First-principles data

r²SCAN run on amorphous In2O3, O atom (bonded to 3 In; 3.17 Å from the defect) at interstitial H (charge +1; as a hydroxyl; nearest metals In at 2.6 Å, In at 2.7 Å, In at 3.1 Å, In at 3.3 Å and In at 3.4 Å) (remark: not checked against measurements; a learned potential made the glass; includes a lasting rearrangement of the glass; without the cell's charged background, about 0.2 eV higher per unit of positive charge; with the core hole its sign may differ) finished: initial-state O 1s binding-energy shift (relative to its element's mean in the defect-free film) = -0.29 eV, initial-state O 1s binding-energy shift (relative to the same atom without the defect) = -0.33 eV
r²SCAN run on amorphous Ga-Zn oxide (Ga:Zn = 1:1), O atom (bonded to 1 Ga and 3 Zn; 3.15 Å from the defect) at an O vacancy with one H 2.8 Å away (charge -1; as H on metal; the missing O was bonded to 2 Ga and 1 Zn; the metals nearest to the vacant site are Ga at 1.5 Å, Zn at 1.9 Å, Ga at 2.1 Å, Zn at 3.3 Å and Ga at 3.4 Å) (remark: not checked against measurements; a learned potential made the glass; metals trap two of the electrons; without the cell's charged background, about 0.2 eV higher per unit of positive charge; with the core hole its sign may differ) finished: initial-state O 1s binding-energy shift (relative to its element's mean in the defect-free film) = -0.14 eV, initial-state O 1s binding-energy shift (relative to the same atom without the defect) = -0.20 eV
r²SCAN run on amorphous In-Ga-Zn-O (In:Ga:Zn = 2:1:2), O atom (bonded to 2 In and 1 Zn; 3.45 Å from the defect) at an O vacancy (charge 0; the missing O was bonded to 1 In, 1 Ga and 1 Zn; nearest metals Ga at 1.6 Å, In at 1.6 Å, Zn at 2.0 Å, In at 3.3 Å and Zn at 3.4 Å) (remark: not checked against measurements; a learned potential made the glass; with the core hole its sign may differ) finished: initial-state O 1s binding-energy shift (relative to its element's mean in the defect-free film) = -0.66 eV, initial-state O 1s binding-energy shift (relative to the same atom without the defect) = -0.02 eV
r²SCAN run on Ga-Zn-O in the amorphous phase (Ga:Zn at. ratio 1:2), O atom (bonded to 4 Zn; 3.68 Å from the defect) at an O vacancy holding one H (charge -1; as H on metal; the missing O was bonded to 1 Ga and 3 Zn; nearest metals Zn at 1.8 Å, Zn at 1.9 Å, Ga at 2.3 Å, Zn at 2.4 Å and Zn at 3.3 Å) (remark: not checked against measurements; a learned potential made the glass; metals trap two of the electrons, and in HSE06 such forms are almost never as stable as charge +1; includes a lasting rearrangement of the glass; without the cell's charged background, about 0.2 eV higher per unit of positive charge; with the core hole its sign may differ) finished: initial-state O 1s binding-energy shift (relative to its element's mean in the defect-free film) = -0.04 eV, initial-state O 1s binding-energy shift (relative to the same atom without the defect) = -0.06 eV